| Formula | Symmetry | Case | Functional | Remark | Result | measured |
|---|---|---|---|---|---|---|
| CoCuAl(110) surface | F-43m, #216 | 7.9 Å thick layer | PBEsol | doubtful: the cells may differ in a second way, such as a distortion that only some of them made, so their differences needn't come from the stated change | vacuum work function 3.68 eV | - |
| α-quartz SiO<sub>2</sub> | - | N<sub>O</sub>, 16.7% N doping | PBEsol | doubtful | largest on-site spin moment 0.539 μB | - |
| TaW | Cmmm | Mo substituting for W, 12.5% Mo | r2SCAN | - | a-axis lattice constant 3.229 Å; cell length b 4.612 Å; unit cell dimension c 4.519 Å; average distance from the dopant site to its 8 nearest neighbors 2.792 Å; volume change per atom -0.156 % | - |
| Cd<sub>2</sub>P<sub>3</sub>I(001) surface | C2/c, #15 | 3.7 Å thick layer | PBEsol | - | IP 4.92 eV | - |
| Li<sub>5</sub>TlIn(11-20) surface | R3m, #160 | 6.8 Å thick layer | LDA | - | vacuum work function 3.89 eV | - |
| Mg<sub>2</sub>Cd<sub>2</sub>SeTe<sub>3</sub> | Pmmm, #47 | V<sub>Se</sub><sup>0</sup>, 32-atom simulation cell, with respect to the elemental phases | r2SCAN | - | defect formation energy 2.67 eV | - |
| Ge<sub>4</sub>SSe<sub>3</sub> | - | I<sub>S</sub> in a sheet, site fraction 1/4 | PBEsol | - | a-axis lattice constant 3.846 Å; cell length b 8.262 Å; vertical height h between the lowest and highest atoms 4.380 Å; average distance from the dopant site to its 3 nearest neighbors 3.021 Å; change in the in-plane area per atom 0.942 % | - |
| alpha-V<sub>2</sub>O<sub>5</sub> | - | sheet, 2-layer slab | r2SCAN+rVV10 | - | IP 9.15 eV | - |
| WMoN<sub>2</sub>(11-20) surface | P3m1, #156 | 4.4 Å thick layer | PBEsol | - | vacuum work function 3.71 eV | - |
| NiSi | - | (001) film, approximately 11 Å thick | PBE | - | vacuum work function 4.40 eV | - |
| Zr<sub>8</sub>C<sub>3</sub>N<sub>5</sub> | P1, #1 | V<sub>N</sub><sup>0</sup> (site 5 of 5), 32-atom simulation cell, with respect to the elemental phases | PET-OMat-S (machine-learned potential) | - | defect formation energy 3.20 eV | - |
| Pt<sub>3</sub>TeSe<sub>5</sub> | Cm, #8 | Te<sub>Pt</sub><sup>0</sup> (next to 5 Se and 1 Te), 27-atom simulation cell, with respect to the elemental phases | LDA | doubtful: it includes the strain energy of another functional's geometry | defect formation energy 1.25 eV | - |
| MoReS4 | Cm | sheet, 3 layers | PBE+D3(BJ) | - | vacuum work function 4.42 eV | - |
| Bi2Sb2Se3Te3 | Cm | sheet, 1 layer | PBE+D3(BJ) | doubtful | electron affinity 4.79 eV | - |
| HfSnSe<sub>2</sub>Te<sub>2</sub> | Pm, #6 | Sn<sub>Te</sub><sup>0</sup> (next to 2 Hf and 1 Sn), 24 atoms/cell | rev-vdW-DF2 | doubtful: the average over energy may be far from the value at the Fermi level itself, and can even change the other way | density of states within about 0.4 eV of the Fermi energy 0.229 states/eV per atom | - |
| TiSiC<sub>2</sub> | R3m, #160 | In<sub>Si</sub>, site fraction 1/7 | PBEsol | doubtful | total magnetic moment per cell 0.387 μB; largest on-site spin moment 0.025 μB | - |
| Au<sub>3</sub>In | Pmmn, #59 | Ga<sub>In</sub>, 25% Ga doping | LDA | doubtful | density of states within about 0.4 eV of the Fermi energy 0.318 states/eV per atom | - |
| WC-type MoN | P-6m2 | (11-20) surface, 10.0 Å film | r2SCAN | - | surface energy γ 2.04 J m⁻² | - |
| InSbSeTe<sub>2</sub> | R3m, #160 | - | MACE-MPA-0+D3(BJ) (machine-learned potential) | - | lowest ω<sub>opt</sub>(Γ) (< 0 if imaginary) 43.84 cm⁻¹ | - |
| TaNb<sub>2</sub>N<sub>3</sub> | P-6m2, #187 | W<sub>Ta</sub>, site fraction 1/4 | PBE | doubtful: it includes the strain energy of another functional's geometry | ΔE<sub>sub</sub> 1.57 eV | - |
| α-Ga<sub>2</sub>O<sub>3</sub>(0001) surface | R-3c, #167 | 11.2 Å thick layer | PBEsol | - | surface energy γ 1.11 J m⁻² | - |
| FeCo<sub>3</sub>B<sub>2</sub>(110) surface | Fmm2, #42 | 5.5 Å thick layer | PBE | - | vacuum work function 4.56 eV | - |
| monoclinic LaTaO4 | P21/c | neutral O vacancy (site 4 of 4), 24-atom cell, from the pure elements | LDA | doubtful: it includes the strain energy of another functional's geometry | defect formation energy 6.94 eV | - |
| In<sub>3</sub>Ga<sub>3</sub>S<sub>3</sub>Te<sub>2</sub>Se | - | sheet | PBEsol | doubtful | electron affinity 3.69 eV | - |
| MnPdTe2 | P-3m1 | (10-10) surface, 7.1 Å film | PBEsol | - | average nearest-neighbor distance ⟨d<sub>NN</sub>⟩ 2.722 Å; slab thickness d between the centres of the outermost atoms 5.892 Å; shortest interatomic contact 2.712 Å | - |
| Cr3B4 | Immm | (100) surface, 4.3 Å film | PBEsol | doubtful | average nearest-neighbor distance ⟨d<sub>NN</sub>⟩ 1.890 Å; slab thickness d between the centres of the outermost atoms 3.110 Å; shortest interatomic contact 1.696 Å | - |
| Hf<sub>2</sub>N<sub>2</sub>O(001) surface | C2/c, #15 | 4.8 Å thick layer | r2SCAN | - | electron affinity 1.89 eV | - |
| Ti<sub>4</sub>CN<sub>3</sub>(010) surface | C2/m, #12 | 6.0 Å thick layer | r2SCAN | doubtful | density of states within about 0.2 eV of the Fermi energy 0.500 states/eV per atom | - |
| wurtzite AlN | P63mc | (10-10) surface, 8.1 Å film | PBE0@PBE | - | computed lowest direct bandgap 4.629 eV | bulk AlN (2H, P63mc): band gap = 6.2 eV (300 K) |
| Li<sub>3</sub>AlGa<sub>2</sub>S<sub>3</sub>Se<sub>3</sub>(010) surface | Cm, #8 | 16.5 Å thick layer | PBEsol | - | electron affinity 4.37 eV | - |
| ZnSnAsSb | R3m | (11-20) surface, 10.6 Å film | PBEsol | - | surface energy γ 0.54 J m⁻² | - |
| GaAlN<sub>2</sub>(010) surface | Pmc2<sub>1</sub>, #26 | 16.3 Å thick layer | PBEsol | - | surface energy γ 1.84 J m⁻² | - |